Computed values

| crystal | system | theory | remark | E_sol (wurtzite ZnO consumed, monoclinic HfO2 released) [eV per Zn] |
|---|---|---|---|---|
| a free-standing (101) film of 6 cation layers cut from tetragonal (P42/nmc) Hf0.5Zr0.5O2 | indexed on a 3.6 × 3.6 × 5.2 Å cell, Hf and Zr in alternate planes, bare, doped with 1 Zn for Hf and 1 O vacancy per 45 Å² cell, dopants in the outermost cation layer | one-shot HSE06 on r2SCAN+rVV10 orbitals and geometries | not checked against measurements; the doped film is only metastable | 0.226 |